Computed values

At the DFT (PBE) level, Te_{I} in a sheet of MgI2 (1 in 24) shows a net spin moment of the cell of 1 μB and a largest spin moment on one atom of 0.328 μB.

At the DFT (PBEsol) level, the (111) surface plane of MnCo3 (Pm-3m) (7.9 Å film) (remark: doubtful) shows a density of states within about 0.2 eV of the Fermi level of 1.815 states/eV per atom.

According to LAK, Zr2InC MAX phase (P63/mmc) has a density of states within about 0.4 eV of the Fermi level of 0.276 states/eV per atom.

According to HSE06 hybrid DFT, a 2D sheet of HfSSe (P3m1) (4 layers) (remark: doubtful) has an electron affinity of 4.99 eV.

At the DFT (PBE) level, the (001) surface plane of RuCo (P2/m) (6.4 Å film) shows a mean distance to the nearest neighbour of 2.518 Å, a distance between the film's outermost nuclei of 4.209 Å and a shortest distance between two atoms of 2.506 Å.

At the HSE06@PBE level, the (11-20) surface plane of ordered Mg0.5Zn0.5O (P3m1) (8.2 Å film) shows an electron affinity of 3.31 eV.

According to vdW-DF2, In_{Si} in C3Si (P3m1) (1 in 9) (remark: doubtful: it includes the strain energy of another functional's geometry) has a substitution energy of 6.17 eV.

According to PET-OMat-S (machine-learned potential), Sb_{Mo} (site 4 of 4) in Mo2S2SeTe (P3m1) (1 in 12) (remark: doubtful: it includes the strain energy of another functional's geometry) has a substitution energy of 4.11 eV.

At the DFT (PBE) level, the (11-20) surface plane of In4AlP3As2 (R3m) (4.1 Å film) (remark: doubtful: it includes the strain energy of another functional's geometry) shows a surface energy of 0.46 J/m2.

At the DFT (PBE) level, the (100) surface plane of perovskite LaLuO3 (6.0 Å film) shows an ionization potential of 5.18 eV.

According to r2SCAN meta-GGA, the (101) surface plane of CaCo2As2 (I4/mmm) (11.2 Å film) has a magnetic moment of 0.33 μB/atom.

According to DFT (PBEsol), Zn_{Al} in AlB2 (P6/mmm) (1 in 18) has a substitution energy of 0.90 eV.

At the HSE06@PBE level, YIn2Ga9N12 (P1) shows a calculated band gap of 2.27 eV.

According to Stillinger-Weber (force field), ZnCd2Hg3S3Te3 (Cm) has a shear modulus (Hill average) of 22.95 GPa, a Young's modulus (Hill average) of 60.76 GPa, a highest zone-centre vibration of the computed cell of 387.7 cm⁻¹, an energy of mixing from CdHgSTe and ZnHgSTe in the R3m structure of -0.914 meV/atom, a Poisson's ratio (Hill average) of 0.324 and a longitudinal speed of sound in a polycrystal of 3.625 km/s.

At the SevenNet-0 (machine-learned potential) level, KNaMn2Fe2As4 (Cmm2) shows a volume of 19.6 Å³/atom.

At the SevenNet-0 (machine-learned potential) level, HfNF (Pmn21) shows a lowest optical phonon at the zone centre (negative if imaginary) of 88.79 cm⁻¹.